monoclinic ordered W0.5Mo0.5PAs (Cm, No. 8), neutral As antisite on the W site, 36-atom host supercell, chemical potentials taken from the elemental phases; PET-OMAD-S (machine-learned potential); defect formation energy: 2.64 eV
PtNi4Al5 (P4/mmm); PET-OMat-S (machine-learned potential); energy of formation: -0.71 eV/atom